C12H10Cl2CdN2O4 in P-1 by DSH → calculated electronic band gap 5.8 eV
Pd2AuBi4 in R-3m by r2SCAN meta-GGA → formation energy per atom -0.2 eV atom⁻¹
Pd3ZnO6 in Cmmm, under uniaxial strain of -1% in the [010] direction by DFT (PBEsol) → median energy of optical transitions 2.362 eV, strain energy 0.923 meV/atom, tension-positive uniaxial stress -2.530 GPa
SrCoPdO6 in P-31c by BEEF-vdW → cell volume per atom 14 Å³ per atom
K3SiH7 in P4/mbm by DFT (PBEsol) (remark: doubtful) → conduction-band effective mass 1.15 m_0
Hg4MnSe4Te in I-4 by DFT-LDA → average DOS within approximately ±0.2 eV of the Fermi level 0.070 states/eV per atom, spin polarisation near the Fermi level 55.23 %, largest local spin magnetic moment μ_spin 3.992 μ_B, E_MCA (positive: easy axis, negative: easy plane) -0.005 meV/atom, magnetocrystalline anisotropy constant K (K > 0 for an easy axis) -0.028 MJ/m³, M_orb for the most magnetic atomic species 0.022 μ_B
W3Se3S2Te in Cm by r²SCANh → calculated electronic band gap 1.4 eV
MgC2 in P42/mnm by r2SCAN meta-GGA → cell volume per atom 13 Å³ per atom
GaBr2 in P-3m1 by vdW-DF-cx → average DOS within approximately ±0.2 eV of the Fermi level 0.782 states/eV per atom, mean magnitude of the group velocity on the Fermi surface 3.008 10⁵ m/s, energy relative to the Cm phase 168.8 meV/atom
AtIBr2 in Cmc21, at 2 GPa by r²SCAN+D3(BJ) → directionally averaged hole effective mass (harmonic mean) 1.125 m_0
MgZr2N in C2/m by PET-OMat-S (machine-learned potential) (remark: doubtful; without LO-TO splitting) → top zone-centre optical mode 506 cm^-1
WMn2In in P4/mmm by DFT (PBEsol) → net magnetization 0.2 μ_B/atom
SrCoS2 in P4/nmm by PET-OMat-S (machine-learned potential) → arithmetic mean of the Voigt and Reuss shear moduli 26.60 GPa, Hill-averaged Young's modulus 69.99 GPa, elastic constant C11 107.5 GPa, elastic constant C12 71.38 GPa, elastic constant C13 26.61 GPa, elastic constant C33 111.1 GPa
IrCo2NiGe4 in Pm by DFT (PBEsol) → calculated density 10.07 g/cc, mean nearest-neighbor separation 2.361 Å, cell parameter a 5.353 Å, cell length b 3.367 Å, lattice constant c 6.029 Å, β angle of the conventional unit cell 90.05 degrees
BaIn4Sb2 in C2/m, under +2.25% shear between [001] and [010] by r2SCAN meta-GGA → average DOS within approximately ±0.2 eV of the Fermi level 0.259 states/eV per atom
Nb5Au3 in P4/mmm by r2SCAN meta-GGA → average DOS within approximately ±0.2 eV of the Fermi level 0.678 states/eV per atom, elastic constant C11 266.6 GPa, elastic constant C12 126.4 GPa, elastic constant C13 156.1 GPa, elastic constant C33 283.5 GPa, elastic constant C44 80.16 GPa